C on S's site in 2H-WS2 (space group P63/mmc) (net spin 0 μB at charge 0 and 1 μB at charge -1) was studied in HISS (remark: such values missed their lab check), where its vertical photoluminescence energy for electron capture at charge 0 equals 1.07 eV, its vertical absorption energy for exciting an electron from the defect at charge -1 to the conduction band equals 1.32 eV, its E_em for hole capture at q = -1 (vertical, if radiative) equals 0.33 eV and its E_opt (vertical), hole photoionization to the valence band from charge 0 equals 0.58 eV.
Within RPBE//rev-vdW-DF2, the dissociation of adsorbed SiH₂Br₂ into adsorbed SiH₂Br and Br on Mo(321) (remark: it probably has a faster way to split; the saddle is mainly another motion than the bond's breaking; further bonds break past the saddle) is found to have an activation barrier relative to the adsorbed reactant of 0.06 eV and a transition-state level on the energy profile, with the gas-phase reactant as zero of 0.03 eV.